Calculated properties

1. tetragonal Hf2InNb in P4/mmm: r2SCAN reflectance (450 nm) 51 %, reflectance (550 nm) 45 %, reflectance (633 nm) 48 %, reflectance (650 nm) 47 %
2. Mn6NiGaN2 in Fm-3m: r2SCAN reflectance (450 nm) 47 %, reflectance (550 nm) 46 %, reflectance (633 nm) 45 %, reflectance (650 nm) 44 %
3. orthorhombic CuY2Zn3 in Pmm2: r2SCAN reflectance (450 nm) 38 %, reflectance (550 nm) 67 %, reflectance (633 nm) 71 %, reflectance (650 nm) 72 %
4. Ti4Ge3Si in P21/m: r2SCAN reflectance (450 nm) 42 %, reflectance (550 nm) 48 %, reflectance (633 nm) 51 %, reflectance (650 nm) 51 %